Simulation summary

At the r2SCAN+rVV10 level, Be3SiPS2Br3 in I2_12_12_1 shows a shear modulus of 34 GPa and a Young's modulus of 81 GPa.